{"compound": "Ti₆FeP₂", "space_group": "P-62m, hexagonal", "method": "DFT-r2SCAN", "Ti-3d N(EF) per eV per Ti atom": 0.70, "Fe-3d N(EF) per eV per Fe atom": 1.01, "P-3p N(EF) per eV per P atom": 0.043}
{"compound": "V₅Te₈", "space_group": "C2/m, monoclinic", "method": "r²SCAN+rVV10", "V-3d N(EF) per eV per V atom": 0.76, "Te-5s N(EF) per eV per Te atom": 0.006, "Te-5p N(EF) per eV per Te atom": 0.14}